Calculated properties

When the (11-20) face of ScAlN2 (space group P3m1, trigonal) (10.0 Å thick film) is calculated with r²SCAN, the E_vac − E_CBM is 1.77 eV.

We ran r²SCAN on the (1 1 0) face of Fe2CoNi2 (space group I4/mmm, tetragonal) (7.0 Å thick film) and found that its magnetic moment is 1.82 μB/atom.

When the (001) surface of GeSiO4 (space group P21/c) (4.7 Å film) is calculated with PBE0@PBE, the calculated bandgap is 7.03 eV.

When the (1 0 0) face of HfSi4C5 (space group I-4, tetragonal) (10.6 Å thick film) is calculated with PBEsol, the surface energy is 3.67 J/m².